Simulation summary

fluorite-type silica (space group Fm3̄m) was studied in PBE+D3, where its energy difference ΔE with respect to the C2/c phase equals 1144 meV per atom.